CsKCl (R3m) by phonons alone in PBEsol, at 300 K -> electron mean free path at 300 K 23.3 nm
Sr2N (R-3m) by phonons alone in PBEsol, at 300 K -> electron mean free path at 300 K 38.9 nm